tetragonal ZrO2(001) deposited on tetragonal Cu2HgSiTe4(110) was studied in r²SCAN+rVV10 with HSE06 band edges, where its VBO (ZrO2 relative to Cu2HgSiTe4) equals -3.57 eV and its CBO (ZrO2 relative to Cu2HgSiTe4) equals 1.43 eV. Within r²SCAN+rVV10, delafossite CuCrO2(01-12) on top of cubic GaAs(110) is found to have an ideal work of separation (W_sep) of 0.631 J m-2, a shortest nearest-neighbour distance across the interface of 2.05 Å and an interfacial dipole of -0.290 eV. stannite Cu2CdSnTe4(001) deposited on SiC(100) (F-43m) was studied in r²SCAN+rVV10 with HSE06 band edges, where its VBO (Cu2CdSnTe4 relative to SiC) equals 2.07 eV and its CBO (Cu2CdSnTe4 relative to SiC) equals 0.361 eV. Within r²SCAN+rVV10, a CF/GaSe heterobilayer is found to have a binding energy E_b of 12.7 meV Å⁻² and a vdW gap width of 3.14 Å. Si0.9375Ge0.0625/Si0.6875Ge0.28125Sn0.03125 on Si0.03125Ge0.96875(110) was studied in HSE06+SOC, where its CBO (Si0.6875Ge0.28125Sn0.03125 relative to Si0.9375Ge0.0625) equals 0.173 eV, its VBO (Si0.9375Ge0.0625 relative to Si0.6875Ge0.28125Sn0.03125) equals -0.118 eV, its calculated E_g(Si0.9375Ge0.0625) equals 0.822 eV and its calculated E_g(Si0.6875Ge0.28125Sn0.03125) equals 0.878 eV. Within DFT (r2SCAN), amorphous SiO2 with a HfOs metal gate (remark: a learned potential made the glass) is found to have a gate electrode EWF of 3.85 eV, a metal work function after separation from the dielectric of 3.41 eV and an unrelaxed W_sep of 2.65 J m-2. cubic TiW(100) [bcc (100)] on top of L10 NbIr(110) was studied in r²SCAN+rVV10, where its ideal work of separation (W_sep) equals 4.72 J m-2, its shortest nearest-neighbour distance across the interface equals 2.40 Å and its work function difference (TiW minus NbIr) equals -0.632 eV. Within r²SCAN+rVV10 with HSE06 band edges, cubic CoSi2(110) on top of hexagonal MoTe2(0001) (remark: this method failed a lab check: a barrier's change between two metals on one substrate) is found to have a Schottky barrier height for electrons of 0.384 eV and a Schottky barrier height for holes of 0.824 eV. amorphous ZrO2 with a Hf3Nb metal gate was studied in r²SCAN with HSE06 band edges (remark: a learned potential made the glass; doubtful), where its Schottky barrier height for holes equals 4.22 eV. Ir(111) on a ThO2(110) substrate was studied in r²SCAN+rVV10, where its interfacial spacing d equals 2.46 Å. Zr3SiO8 [I-42m, #121] was studied in DFT (r2SCAN), where its calculated VBM–CBM gap equals 4.53 eV. Within DFT (r2SCAN), amorphous Al2O3 with a GaPb metal gate (remark: a learned potential made the glass; this method failed a lab check: effective work function on HfO₂) is found to have a gate electrode EWF of 4.12 eV. bilayer Pt2TlS3 was studied in r²SCAN+rVV10, where its work of adhesion (W_ad) equals 0.478 J m-2, its interlayer shear stiffness equals 38.2 GPa/nm and its interlayer gap d_gap (nucleus to nucleus) equals 1.40 Å. Fm-3m Al(111) on P63mc MgTe(11-20) was studied in r²SCAN+rVV10 with HSE06 band edges (remark: this method failed a lab check: a barrier's change between two metals on one substrate), where its Schottky barrier height for electrons equals 1.47 eV and its Schottky barrier height for holes equals 1.64 eV. Within r²SCAN+rVV10 with HSE06 band edges, orthorhombic GeS(100) deposited on cubic PbS(111) is found to have a VBO (GeS relative to PbS) of -1.07 eV and a CBO (GeS relative to PbS) of 0.174 eV. CrRu on amorphous Al2O3 was studied in DFT (r2SCAN) (remark: a learned potential made the glass; this method failed a lab check: effective work function on HfO₂), where its gate electrode EWF equals 4.23 eV. hexagonal La(0001) on top of tetragonal HfO2(101) was studied in r²SCAN+rVV10 (remark: this method failed a lab check: work of separation), where its ideal work of separation (W_sep) equals 1.55 J m-2. Y2Pb2O7 [Fd-3m, #227] was studied in DFT (r2SCAN), where its shear modulus equals 79 GPa and its E equals 202 GPa. fcc Pb(100) on top of monoclinic AlNbO4(20-1), lattice match 2 was studied in r²SCAN+rVV10, where its shortest nearest-neighbour distance across the interface equals 3.03 Å and its interfacial dipole equals -0.400 eV. Within DFT (r2SCAN), BaCu2S2 [I41/amd] is found to have a crystallographic density D_x of 4.37 g cm⁻³, a formation energy with respect to competing phases of 49 meV per atom and a cohesive energy of 4.23 eV atom⁻¹. Within r²SCAN+rVV10 with HSE06 band edges, rutile IrO2(100) on top of orthorhombic Ag3PS4(100) (remark: this method failed a lab check: a barrier's change between two metals on one substrate) is found to have a Schottky barrier height for electrons of 0.896 eV and a Schottky barrier height for holes of 1.40 eV. tetragonal NbP(103) on top of tetragonal TaAs(103) was studied in r²SCAN+rVV10, where its ideal work of separation (W_sep) equals 2.55 J m-2, its shortest nearest-neighbour distance across the interface equals 2.65 Å and its work function difference (NbP minus TaAs) equals 0.125 eV. Within DFT (r2SCAN), PtPd2Li [Cmmm, #65] is found to have a shear modulus of 67 GPa and an E of 176 GPa. Within r²SCAN+rVV10, tetragonal BaO2(001) on top of cubic BaSnO3(100) is found to have an ideal work of separation (W_sep) of 0.716 J m-2, a shortest nearest-neighbour distance across the interface of 2.50 Å and an interfacial dipole of -0.769 eV.